{"compound": "tetragonal VCo₆Ge", "space_group": "P4/mmm", "system": "-0.5% biaxial strain in the (001) plane", "method": "PET-OMat-S (machine-learned potential)", "cell volume per atom [Å³ per atom]": 11}
{"compound": "Sc2GaSb", "space_group": "Cmcm", "system": "-1.2% uniaxial strain along [001]", "method": "CHGNet 0.3.0 (machine-learned potential)", "cell volume per atom [Å³ per atom]": 23}